Calculated properties

[r²SCAN] Mg2Sc6N (space group Fm-3m): average DOS within approximately ±0.4 eV of the Fermi level = 0.936 states/eV per atom
[r²SCAN] WRu2Si (space group P4/mmm): average DOS within approximately ±0.2 eV of the Fermi level = 0.502 states/eV per atom, ⟨vF⟩ = 5.775 10⁵ m/s
[MVS] orthorhombic In2 O5 V1(001) slab (space group Cmcm), 5.1 Å film: work function Φ = 2.71 eV
[PBEsol] orthorhombic Al3 As2 In1 P2 (space group Pmm2): Hill shear modulus = 38.71 GPa, Hill Young's modulus EH = 98.98 GPa, mixing enthalpy with respect to Pmm2 InAl₃As₄ and Pmm2 InAl₃P₄ = 7.566 meV per atom, isotropic Poisson ratio (VRH) = 0.279, empirically estimated Vickers hardness = 5.845 GPa, longitudinal sound velocity vl (polycrystalline) = 5.828 km/s
[r2SCAN+D3(BJ)] trigonal Nb1 S3 Se3 Sn2 (space group P3m1): unit cell dimension a = 3.638 Å, cell length c = 18.16 Å
[AM05] tetragonal Co2 Ni1 (space group I4/mmm): total magnetic moment per atom = 1.27 μ_B/atom
[HSE06] tetragonal Ag3 Cu2 Ni1 Sn2 (space group P4̄m2), Au-for-Ni substitution (Au_{Ni}), 1 in 4: average DOS within approximately ±0.4 eV of the Fermi level = 0.257 states/eV per atom
[r²SCAN] tetragonal Al2 Ba1 Pt2(100) slab (space group P4/nmm), 11.1 Å film: surface energy σ = 0.87 J m-2
[B1WC] tetragonal As4 Hf2 Pd4 Zr1 (space group I4̄2m): computed band gap Eg = 1.02 eV
[PBEsol] pseudo-hollandite TlCr₅S₈, neutral vacant S site (Va_{S}) (site 1 of 4), 28-atom cell, from the pure elements (remark: not the ground state; doubtful: it relaxed to a cell whose proportions differ from the given one's by over 8%): defect formation energy = 3.00 eV
[PBEsol] Sc3RuPt2 (space group P-3m1), (10-10) surface, 3.9 Å film: average DOS within approximately ±0.2 eV of the Fermi level = 0.617 states/eV per atom
[SCAN+rVV10] orthorhombic Pb1 Sn2 Te3(010) slab (space group Immm), 6.3 Å film: valence band maximum below the vacuum level = 4.20 eV
[r2SCAN+D4] orthorhombic Br2 Cs1 F2 Rb1 (space group Cmcm): volume per atom = 28.6 A^3/atom
[rev-vdW-DF2] tetragonal Ag1 Ca4 Mg1 (space group P4/mmm) (remark: doubtful: it includes the strain energy of another functional's geometry): enthalpy of formation = -0.14 eV atom⁻¹
[PBEsol] Y4Au2InGa (space group C2/m): volume per atom = 23.3 A^3/atom
[HSE06] Ta3Mo2Fe (space group P4/mmm): average DOS within approximately ±0.2 eV of the Fermi level = 0.511 states/eV per atom, spin polarization near EF = 16.79 %, maximum site-projected spin moment = 2.345 μB